Computed values

Crystal; Space group; Case; Functional; Remark; Result
V2PdCu; P4/mmm; -; SCAN+rVV10; -; density of electronic states g(E) within roughly 0.4 eV on either side of the Fermi level 0.908 states/eV per atom
GdGa2; P6/mmm; -; r²SCAN; -; "density of electronic states g(E) within roughly 0.2 eV on either side of the Fermi level 0.370 states/eV per atom; Fermi-surface average of vF 6.305 10⁵ m/s; spin polarization P close to the Fermi level -8.86 %; largest local spin magnetic moment μ_spin 6.875 Bohr magnetons"
HgGa2S2Se2; C2; neutral Ga vacancy (site 2 of 2), 35-atom cell; HSE06; -; "computed electronic gap between occupied and empty levels 1.181 eV; total magnetic moment per cell 1 Bohr magnetons; largest local spin magnetic moment μ_spin 0.334 Bohr magnetons"
ScZrNi2; Fm-3m; neutral Zr on the Ni site, 32 atoms per supercell, pure elements as reference; HSE06; doubtful: it includes the strain energy of another functional's geometry; energy of formation 3.29 eV
Ca4Pt3Ag; R-3m; (10-10) surface plane, 7.1 Å thick film; HSE06; -; computed band gap Eg 0.00 eV
Ga2Te5 (digallium pentatelluride); I4/m; substitutional Zn impurity at the Ga site, 12.5% Zn-doped; r²SCAN; -; "lattice constant a 8.058 Å; unit-cell edge length c 6.950 Å; mean distance between the dopant and its 4 nearest neighbours 2.667 Å; volume change per atom -1.805 %"
hexagonal lanthanum oxide; P-3m1; (10-11) surface plane, 8.9 Å thick film; r²SCAN; -; IP 2.37 eV
ordered Nb3In0.5Ga0.5; Pm-3; -; WC; -; atomic volume 17.6 A^3/atom
Pd3In; Pmmn; (100) surface, 4.6 Å film; PBEsol; -; density of electronic states g(E) within roughly 0.2 eV on either side of the Fermi level 0.656 states/eV per atom
TaNb11; -; (001) thin film, around 15 angstroms thick, outermost niobium swapped out for tungsten; HSE06; -; computed band gap Eg 0.00 eV
Fr2NaAsBr6; Fm-3m; substitutional P impurity at the As site, 1/4 substitution; r²SCAN; -; substitution energy E_sub 0.91 eV
V3Al; Fm-3m; (110) surface plane, 4.2 Å thick film; r²SCAN; -; work function φ 4.41 eV
TaPdCu4; F-43m; substitutional vanadium impurity at the Ta site, 1/4 substitution; r²SCAN; doubtful: the average over energy may be far from the value at the Fermi level itself, and can even change the other way; density of electronic states g(E) within roughly 0.4 eV on either side of the Fermi level 0.497 states/eV per atom
CdZnGeO4; Cm; substitutional N impurity at the O site (site 4 of 8), 12.5% N-doped; r²SCAN; -; "computed maximum gap around the Fermi energy 0.339 eV; computed electronic gap between occupied and empty levels 0.339 eV"
MoPt7; I4/mmm; neutral Pt-on-Mo antisite, 40-atom cell; r²SCAN; -; "average outward relaxation of the first-neighbor shell around the defect 0.042 Å; largest displacement magnitude among host-lattice atoms 0.057 Å"
HfIr5Al4; P4/mmm; (110) surface plane, 6.3 Å thick film; HSE06; -; computed band gap Eg 0.00 eV